Formula	Space group	Case	lab value	Method	Remark	Result
ordered YSc3Sb0.5As3.5	Imm2	-	-	DFT-r2SCAN	-	volume 22 Å³ per atom
Mn3IrRhSe8	Cm	-	-	DFT-r2SCAN	not the ground state	magnetization M 0.8 Bohr magnetons per atom
Pt2Al3	P-3m1	uniaxial strain ε = +1.2% along [0001]	-	DFT-PBEsol	without LO-TO splitting	highest phonon wavenumber at q = 0 (without LO–TO splitting) 345 cm-1
GeSb6S10	R-3m	+3% (0001) biaxial strain	-	rev-vdW-DF2	-	volume 24 Å³ per atom
LaScO	P4/nmm	same cell size and shape as LaAlO	-	DFT-PBEsol	-	average nearest-neighbour interatomic distance 2.530 angstrom; average nearest-neighbor distance at the 4-coordinate Sc site 2.966 angstrom
Cd3AlGa2Bi3Te3	Cc	-	-	DFT-r2SCAN	-	crystal density 6.224 g cm⁻³; average nearest-neighbour interatomic distance 2.739 angstrom; cell length a 15.28 angstrom; lattice constant b 13.67 angstrom; cell parameter along the c axis 7.852 angstrom; β angle of the conventional unit cell 100.0 deg
IrSi	Pmmn	-	IrSi (Pnma): formation enthalpy = -133.89 kJ/mol	RPA@r²SCAN	-	heat of formation -0.5 eV atom⁻¹
indium bismuthide	P-6m2	uniaxial strain ε = -2% along [0001]	-	DFT-HSE06	-	computed band gap 0.0 eV
Bi2TeO6	Aea2	-	-	DFT-r2SCAN	-	computed band gap 2.0 eV
Mn2Fe3Ge	P63/mmc	-	-	PET-OMat-S (machine-learned potential)	-	minimum optical phonon frequency ω_min at the Γ point (imaginary modes negative) 70.43 cm-1
Li2MnSnS4	Pc	-	-	DFT-r2SCAN	-	volume 22 Å³ per atom
CuInSb	I4mm	-	-	PET-MAD-S 1.6 (machine-learned potential)	doubtful: it includes the strain energy of another functional's geometry	heat of formation 0.2 eV atom⁻¹